Calculated properties

| formula | system | theory | remark | result |
|---|---|---|---|---|
| reaction H2* → 2 H* on Ru(10-15) precovered with 1.8 chd per nm² | 1.69 nm² cell, chd: 1,3-cyclohexadiene | RPBE//rev-vdW-DF2 | an adsorbed state may be short-lived; it may split as it lands | forward barrier Ea,fwd, referenced to the adsorbed reactant 0.01 eV |
| decomposition of adsorbed CHCHO to adsorbed HCO and adsorbed CH on the Ir(100) surface | - | r²SCAN+rVV10//rev-vdW-DF2 | the same calculation in rev-vdW-DF2 missed its lab check | forward barrier Ea,fwd, referenced to the adsorbed reactant 1.11 eV |
| the reaction Rh(cyclo[C(CH2)CHCHCHCH])* → Rh* + cyclo[C(CH2)CHCHCHCH]* on Rh(100) | - | optB88-vdW//rev-vdW-DF2 | the same calculation in rev-vdW-DF2 missed its lab check; an adsorbate's ring lies on the surface, and has nearly left its metal | forward barrier Ea,fwd, referenced to the adsorbed reactant 0.70 eV |
| the reaction Al(N(CH3)2)2(CH3O)* → Al(N(CH3)2)(CH3O)* + N(CH3)2* on Al-terminated D023-ZrAl3(110) | - | r²SCAN+rVV10//rev-vdW-DF2 | the same calculation in rev-vdW-DF2 missed its lab check | forward barrier Ea,fwd, referenced to the adsorbed reactant 0.91 eV; transition-state level on the energy profile, with the gas-phase reactant as zero -2.75 eV |
| the reaction Ni(tmeda)(C2H5)Cl* → Ni(tmeda)(C2H4)Cl* + H* on Al-terminated Ni2Al3(10-11) | tmeda: tetramethylethylenediamine | RPBE//rev-vdW-DF2 | a bond is so stretched that an adsorbate may be little more than its pieces; a pose with a barely broken bond is lower; further bonds break past the saddle | forward barrier Ea,fwd, referenced to the adsorbed reactant 1.58 eV |
| dissociation of adsorbed SiCl₂I into adsorbed SiClI and Cl on the Co/Si-terminated CoSi₂(110) surface | - | rev-vdW-DF2 | this method missed its lab check | forward barrier Ea,fwd, referenced to the adsorbed reactant 0.39 eV |
| the reaction C2H2* → CHC* + H* on Al/Cu-terminated θ-CuAl2(101) | - | rev-vdW-DF2 | this method missed its lab check | forward barrier Ea,fwd, referenced to the adsorbed reactant 1.78 eV; transition-state level on the energy profile, with the gas-phase reactant as zero -0.23 eV |
| SiI₃N(C(CH₃)(NCH(CH₃)₂))(CH(CH₃)₂)(a) → SiI₂N(C(CH₃)(NCH(CH₃)₂))(CH(CH₃)₂)(a) + I(a) over NiSi(010) (Ni/Si-terminated, axes b < a < c) | - | optB88-vdW//rev-vdW-DF2 | the same calculation in rev-vdW-DF2 missed its lab check; the surface itself rearranges; a lower, chelated state may have been missed | forward barrier Ea,fwd, referenced to the adsorbed reactant 0.30 eV |